r²SCAN on HSE06 geometries gives S on O's site next to a vacancy of Hf in monoclinic HfO2 (P21/c) (charge -1, spin 1/2, on the O site with 3 Hf at a mean 2.08 Å, about C1 symmetry, nucleus: O with 3 Hf at 2.05 to 2.10 Å, 2.76 Å from the atom with the most spin) (remark: this charge is never the stable one; in a test radical the isotropic part was over 25% off the all-electron value) a ¹⁷O isotropic hyperfine coupling constant of -7.68 MHz and an anisotropic part b of the ¹⁷O hyperfine interaction (A∥ = a$_{iso}$ + 2b) of -2.19 MHz.

PBEsol on HSE06 geometries gives the yttrium-magnesium pair (YZr–MgZr) in baddeleyite (ZrO$_{2}$) (charge 0, spin 1/2, about C1 symmetry, nucleus: O with 3 Zr at 2.07 to 2.14 Å, 2.6 Å from the atom with the most spin) a ¹⁷O isotropic hyperfine coupling constant of -5.59 MHz, an anisotropic part b of the ¹⁷O hyperfine interaction (A∥ = a$_{iso}$ + 2b) of -9.40 MHz, a ¹⁷O quadrupolar coupling constant C$_{Q}$ of -0.89 MHz and a N↑ − N↓ in the atom's Voronoi cell of 0.059 electrons.

DD-PBE0 on HSE06 geometries predicts that the vacancy-hafnium pair (VAl–HfAl) in alpha-Al$_{2}$O$_{3}$ (No. 167) (charge -1, spin 1/2, about C1 symmetry, nucleus: O with 3 Al at 1.87 to 1.99 Å, with the most spin) has a ¹⁷O isotropic hyperfine coupling constant of -60.1 MHz, an anisotropic part b of the ¹⁷O hyperfine interaction (A∥ = a$_{iso}$ + 2b) of -130 MHz, a ¹⁷O quadrupolar coupling constant C$_{Q}$ of -13.9 MHz and a N↑ − N↓ in the atom's Voronoi cell of 0.844 electrons.

r²SCAN on HSE06 geometries gives W on Hf's site next to a vacancy of O in HfZrO4 (Pc) (polar orthorhombic phase, Hf and Zr in alternate (001) planes, charge -1, spin 1/2, on the O site with 1 Hf and 2 Zr at a mean 2.11 Å, about C1 symmetry, nucleus: O with 2 Zr at 2.10 to 2.17 Å, 1 Hf at 2.18 Å and 1 W at 2.28 Å, 2.28 Å from the atom with the most spin) (remark: this charge is never the stable one; the ground state is unsure; in a test radical the isotropic part was over 25% off the all-electron value) a ¹⁷O isotropic hyperfine coupling constant of -6.48 MHz and an anisotropic part b of the ¹⁷O hyperfine interaction (A∥ = a$_{iso}$ + 2b) of -3.08 MHz.